Formula; Case; Theory; Remark; Segregation energy from the same defect in bulk RuAl (negative if bound) [eV]
diffusion of the pair of substitutional Zn and a vacancy on Ru sites along the Σ5 (310)[001] symmetric tilt grain boundary in CsCl-type RuAl; -; PBEsol; not checked against measurements; -1.44
diffusion of the pair of substitutional S and a vacancy on Ru sites along the coincidence interface of RuAl(110) with Ta-terminated WC-type TaN(0001); matched at 6:10 surface cells, rotated by 24.7°, TaN strained by 1.6% and -0.5%; RPBE; "the same calculation in r2SCAN missed its lab check; an idealized interface; the defect's lowest form includes an antisite, and might come apart"; -1.01